Simulation summary

compound, case, functional, remark, E − Ev of Si for the vertical +2 → +1 transition [eV], energy gained by relaxing the defect in charge state +1 from the geometry of charge state +2 [eV], E − Ev of Si for the vertical +1 → +2 transition [eV], energy gained by relaxing the defect in charge state +2 from the geometry of charge state +1 [eV], configuration coordinate displacement ΔQ for the +2/+1 transition [amu^½ Å]
single Si vacancy in the near-interface region of Si3N4 on (001)-oriented Si, "9.3 Å into the Si from interface 1, at a site bonded to 4 Si", HSE, one site in one model; one charge is only metastable; this method missed its lab check, 0.05, 0.17, -0.31, 0.19, 2.1